Computed values

When substitutional Fe on the Ni site in PtNiCu<sub>3</sub> intermetallic (space group C2, No. 5) (substituted fraction x = 1/7) is calculated with r²SCAN, the substitutional energy is -0.04 eV.
We ran PBEsol on a (001) film of Ni2Al5 (about 10 Å thick, with Ga for the outermost Al) and found that its vacuum work function is 4.59 eV.
We ran HSE06 on substitutional Sn on the Zn site (5-fold site) in CaZn<sub>2</sub>Al<sub>2</sub> intermetallic (space group P4/nmm, No. 129) (doped with 12.5% tin) and found that its density of states N(E) averaged over approximately E<sub>F</sub> ± 0.4 eV is 0.239 states/eV per atom.
We ran r²SCAN on the (010) facet of rubidium palladium oxide (Rb<sub>2</sub>PdO<sub>2</sub>) (space group Immm, No. 71) (film thickness 6.1 Å) and found that its calculated bandgap is 0.49 eV.